First-principles data

Al3NPAs [Imm2]; revTPSS; ΔHf: -0.6 eV/atom
FeV2 [P-3m1]; hybrid DFT (HSE06); ΔHf: 0.2 eV/atom
Ni3RhLu2 [R-3m]; DFT (r2SCAN); ΔHf: -0.6 eV/atom
SnZnNa2S4 [I-42m]; PET-OMAD-S+D3(BJ) (machine-learned potential); ΔHf: -0.9 eV/atom
ScTaC2 [R-3m]; DFT (LDA); ΔHf: -0.8 eV/atom
Al3BP4 [Amm2]; DFT (r2SCAN); ΔHf: -0.5 eV/atom
RuLaBa2O6 [P-1]; DFT (r2SCAN) (remark: not the ground state); ΔHf: -2.7 eV/atom
AlCuNiHf [F-43m]; MACE-MPA-0 (machine-learned potential); ΔHf: -0.5 eV/atom
AlTaO4 [I41/a]; DFT (r2SCAN); ΔHf: -3.2 eV/atom
Hf2CsN3 [P-3m1]; DFT (r2SCAN); ΔHf: -1.6 eV/atom
HgS [P42/mnm]; hybrid DFT (HSE06) (remark: doubtful: it includes the strain energy of another functional's geometry); ΔHf: -0.2 eV/atom; vs observed: HgS (red, P3121): formation enthalpy -13.9 kcal/mol, or -0.3014 eV/atom (298 K)
Ca2AuSb [P4/mmm]; AM05; ΔHf: -0.9 eV/atom
Hf2BTe [R-3m]; DFT (PBEsol); ΔHf: -0.7 eV/atom
RuOF [P3m1]; DFT (r2SCAN) (remark: doubtful: it includes the strain energy of another functional's geometry); ΔHf: -1.2 eV/atom
AgZr2 [Immm]; PET-OMat-S (machine-learned potential); ΔHf: -0.1 eV/atom
ZrSc3 [P4/mmm]; r2SCAN+rVV10 (remark: doubtful: it includes the strain energy of another functional's geometry); ΔHf: 0.0 eV/atom